Calculated properties

DD-PBE0 on HSE06 geometries run on m-ZrO2, Sc_Zr-Nb_Zr pair, charge -1, spin 1/2, about C1 symmetry, nucleus: Sc with 7 O at 2.07 to 2.32 Å, part of the defect, 3.87 Å from the atom with the most spin finished: net spin on the atom (in its Voronoi cell) = 0.004 electrons
r2SCAN with half a core hole run on amorphous indium-gallium oxide (1:1 In:Ga), O atom (neighbours In at 2.09 Å (which has 5 O), In at 2.10 Å (6 O), In at 2.16 Å (5 O)), defect-free quenched configuration #5, spectral broadening 1 eV, measured ZnO peak used as the energy calibration standard (remark: such values missed their lab check; a learned potential made the glass) finished: onset of the O K-edge absorption (where the cross-section reaches 0.25 Mb) = 530.88 eV, centroid of the O K-edge absorption (over 528 to 548 eV) = 538.47 eV, peak energy of the O K-edge absorption (1st of 4 peaks) = 532.7 eV, peak energy of the O K-edge absorption (2nd of 4 peaks) = 536.2 eV, peak energy of the O K-edge absorption (3rd of 4 peaks) = 538.5 eV, peak energy of the O K-edge absorption (4th of 4 peaks) = 545.8 eV
r2SCAN+rVV10 on rev-vdW-DF2 geometries run on bare Ni(111) surface, ordered monolayer of the alkyne C20H38 (R-C≡CH → RCC* + ½ H2, R = octadecyl), Γ = 4.81 molecules nm⁻², 1/cell (remark: not checked against measurements; uncertain by about 0.2 μB) finished: change in the ferromagnetic slab's spin moment on coating = -1.1 μB per molecule
HISS run on interstitial O in amorphous InGaZnO4, at a site where it rests at charge 0 as a peroxide ion, with O bonded to Ga at 1.86 Å, and O bonded to Zn at 2.01 Å, In at 2.15 Å (remark: a learned potential made the glass; not checked against measurements, and a related check on crystals missed; a single hole may be bound too weakly; one site in one model; includes a lasting rearrangement of the glass; a lower form of another sort isn't counted) finished: transition level below conduction band (-1/-2) = 2.17 eV, transition level above valence band (-1/-2) = 1.29 eV
TASK on r2SCAN geometries run on In2O3 (Ia-3) with Te on 3.12% of the In sites (9.5×10²⁰ cm⁻³), periodic array of neutral dopants, site beside 6 O, at the undoped r2SCAN lattice, site symmetry 3, no spin-orbit coupling (remark: not checked against measurements; another form is close in energy, and other methods may prefer it) finished: dopant scattering potential for electrons (rms matrix element times cell volume, between states 0.62 Å⁻¹ apart and 1.21 eV from the band edge) = 150 eV Å³
RPBE//rev-vdW-DF2 run on RhCl(CO)2* → Rh(CO)2* + Cl* on Rh(211) precovered with 7.5 CH3/nm², 1.07 nm² surface supercell (remark: the layer rearranges into a higher form than its reference, and a lower one may exist; the barrier may be too high, as the path starts above the reactants' lowest state; the saddle has no imaginary mode on a rigid slab; the reactant is unbound in this method, so this means little) finished: activation barrier from the adsorbed reactant = 0.23 eV
PBEsol on r2SCAN geometries run on single interstitial Pd atom in a-Ta50C25N25, largest-void insertion with ionic relaxation, mean of the per-site values (remark: the same calculation in r2SCAN missed its lab check; a learned potential made the glass; the glass settled further at some sites; single hops understate the barrier to diffusion) finished: barrier of the easiest single hop = 1.72 eV, solution energy at the easiest hop's saddle (against bulk Pd) = 1.89 eV
r2SCAN-D4/SMD//B3LYP-D4 run on aqueous cleavage of the Si-O bond of Si(OH)3-OAl(OH)3⁻ (a cluster model of a silicate of Al) by acid hydrolysis with H3O⁺, associative pathway, 3 additional explicit waters, etchant concentration 1 mol/L (remark: this method missed its lab check; the metal has fewer neighbors than in many solids, so may react far more easily than its film; the metal may hold too few waters; forms with a further bridge, which can be much lower, were left out) finished: log10 of the Eyring rate per bond in s⁻¹ (25 °C, 1 mol/L of etchant) = -1.0
rev-vdW-DF2//r2SCAN+rVV10 run on initially bare Au(100), after adsorbing 0.7 F per nm², reaction HF(g) → F(surface) + 1/2 H2(g), 1.34 nm² cell (remark: r2SCAN+rVV10 missed its lab check) finished: mean reaction energy (from zero up to this coverage) = 0.73 eV
DFT-r2SCAN run on hexagonal La2O3 (space group No. 164), S interstitial migration, path: the lowest for long-range travel within one plane, charge +2 (remark: a rival form or path lies close; not checked against measurements) finished: migration volume (positive if pressure raises the barrier) = 9.6 Å³, slope of the migration barrier with tensile biaxial strain in the (001) plane = 8 meV/%, slope of the migration barrier with tensile strain under uniaxial stress along [100] (minimum over orientations) = -105 meV/%, slope of the migration barrier with tensile strain under uniaxial stress along [100] (maximum over orientations) = 55 meV/%
RPBE//r2SCAN+rVV10 run on (001) surface of SnF4, reaction Sn* + 4 F* + 3 Hacnac(g) → Sn vacancy + SnF(acnac)3(g) + 3 HF(g) (acnac = 4-iminopent-2-en-2-olate) at a top Sn atom (originally bonded to 6 F), surface unit cell of 1.65 nm² (remark: r2SCAN+rVV10 missed its lab check on which materials etch) finished: overall reaction energy per atom removed = 2.42 eV
PBEsol ΔSCF on r2SCAN+rVV10 geometries run on bixbyite In2O3 exposing an adsorbate-free (111) plane, Mo atom (in F5Mo; bonded to 5 F, and to O of the surface) of reacted MoF6 (split into F5MoO (with O from the slab, on In) and F (on In)), at a coverage of 0.56/nm² (remark: not checked against measurements; other products may be lower; less sure, as electrons probably drifted into a level that the hole pulls down; less sure for a transition metal in a compound) finished: core-level Mo 3d5/2 binding-energy shift (relative to Mo bonded to 6 F in gaseous MoF6) = -4.46 eV
DFT-r2SCAN run on NbSi2 (space group No. 180), C40-type structure, fully relaxed shear deformation in the (11-20)[0001] system finished: distance between the Si-Si neighbours that the load stretches most (at 0% shear strain) = 2.557 Å, distance between the Si-Si neighbours that the load stretches most (at 1.4% shear strain) = 2.567 Å, distance between the Si-Si neighbours that the load stretches most (at 3.5% shear strain) = 2.582 Å, distance between the Si-Si neighbours that the load stretches most (at 7% shear strain) = 2.607 Å, distance between the Si-Si neighbours that the load stretches most (at 10.5% shear strain) = 2.636 Å, distance between the Si-Si neighbours that the load stretches most (at 14% shear strain) = 2.666 Å
PBEsol on r2SCAN geometries run on Sn on W's site in amorphous Ru46W28N26, mean over sites (remark: not checked against measurements; a learned potential made the glass; only 2 sites gave a value) finished: substitution energy (against bulk Sn and bulk W) = 1.73 eV
rev-vdW-DF2 run on hydroxylated (101) face of α-cristobalite SiO2 with 4.9 OH nm⁻² present as single silanols, band of the Si-O stretch of O bonded to Mg and Si (the lower in wavenumber of 2 such; one mode per cell) at the reacting site before the step Mg-O-H* + HfCl4 → Mg-O-HfCl3* + HCl (earlier: MgCp2 binds at O-H and loses Cp as CpH, then H2O replaces the grafted group's Cp with OH, releasing CpH), 1.6 nm² supercell (remark: such values missed their lab check in r2SCAN+rVV10; other bonds also changed, which the equation doesn't show) finished: harmonic wavenumber = 1018 cm-1
ωB97M-V/SMD//B3LYP-D4 run on the aqueous oxidation of the Si-B bond of SiH2(OH)-BH3⁻ (a cluster model of boron-doped silicon) by H2O2 with NH3, 3 further explicit waters, etchant at 1 mol/L, its parts already together, one-step oxidation (remark: this method missed its lab check) finished: gas-phase electronic part of the Gibbs energy barrier at 25 °C = 41.4 kJ/mol, continuum solvation part of the Gibbs energy barrier at 25 °C = 9.8 kJ/mol, zero-point part of the Gibbs energy barrier at 25 °C = 8.4 kJ/mol, thermal enthalpy part of the Gibbs energy barrier at 25 °C = -1.9 kJ/mol, entropic (-TΔS) part of the Gibbs energy barrier at 25 °C = 53.6 kJ/mol
DFT-r2SCAN run on amorphous indium-zinc oxide (5:1 In:Zn), O atom (bonded to 4 In; 3.28 Å from the defect) at an O vacancy (charge +2; the missing O was bonded to 3 In and 1 Zn; nearest metals In at 2.2 Å, In at 2.3 Å, Zn at 2.7 Å, In at 2.7 Å and In at 3.4 Å) (remark: such values missed their lab check; a learned potential made the glass) finished: quadrupole coupling C_Q of ¹⁷O = -2.25 MHz, field-gradient asymmetry η = 0.76
binary-encounter-Bethe (BEB) theory on G0W0 levels//ωB97X-D3(BJ) run on gaseous ScCl2(NCO), name: dichloro(isocyanato)scandium (remark: not checked against measurements) finished: total electron-impact ionization cross section at 12 eV = 0.0827 Å², total electron-impact ionization cross section at 15 eV = 1.87 Å², total electron-impact ionization cross section at 20 eV = 5.25 Å², total electron-impact ionization cross section at 30 eV = 9.87 Å², total electron-impact ionization cross section at 50 eV = 13.7 Å², total electron-impact ionization cross section at 70 eV = 14.6 Å²
DD-RSH-CAM run on β-Si3N4 (space group P63/m), Ta on Si's site (remark: the carriers may be the host's own; a charge may not be stable; this method missed its lab check) finished: lowest stable charge = -5 e
DFT-r2SCAN run on RuTi (space group Pm-3m), Cl migration by the interstitial mechanism, at the highest saddle for diffusion in three dimensions, Cl next to 3 Ru and 2 Ti finished: Bader charge of Cl = -0.84 e, Bader volume of Cl = 13.3 Å³
rev-vdW-DF2 on r2SCAN+rVV10 geometries run on Y2O3 (amorphous), one H2 molecule, energetically preferred site in one glass model, centered 2.44 Å from the nearest atom of the unperturbed network, closest approach H–O at 2.10 Å (remark: not checked against measurements; a learned potential made the glass; for the intact gas, which may also react with the glass) finished: solution energy (from the free gas, negative if bound) = 0.00 eV
DFT-HSE06 run on an O vacancy in amorphous In-Si oxide (In:Si = 14:1), mean over 11 sites with 4 In around the O site, Fermi level at the conduction band minimum, against ½O2 (remark: a learned potential made the glass; not checked against measurements; some of its traps are shallow in r2SCAN, and may ionise in a larger cell) finished: formation energy (charge 0) = 3.26 eV
PBEsol on HSE06 geometries run on diamond cubic Si, Ni_i-S_Si pair, charge +1, spin 1/2, about C1 symmetry, nucleus: Si with 1 Ni at 2.28 Å and 3 Si at 2.31 to 2.34 Å, 2.28 Å from the atom with the most spin (remark: the isotropic part lacks core polarization) finished: isotropic ²⁹Si hyperfine coupling a = -14.1 MHz, axial ²⁹Si hyperfine coupling b (A∥ = a + 2b) = -12.5 MHz
ωB97M-V/SMD//B3LYP-D4 run on the aqueous cleavage of the Si-N bond of Si(OH)3-NHSiH3 (a cluster model of silicon nitride) by H3PO4 with H3O⁺, 3 further explicit waters, etchant at 1 mol/L, its parts already together, associative path (remark: this method missed its lab check; the change with temperature is unreliable; ωB97M-V's Si-N barriers are far below those from measured etch rates) finished: Gibbs energy barrier at 80 °C (largest rise from the reactants or any minimum reached first) = 52.6 kJ/mol, log10 of the Eyring rate per bond in s⁻¹ (80 °C, 1 mol/L of preassociated etchant) = 5.1, Gibbs energy barrier at 160 °C (largest rise from the reactants or any minimum reached first) = 70.6 kJ/mol, log10 of the Eyring rate per bond in s⁻¹ (160 °C, 1 mol/L of preassociated etchant) = 4.4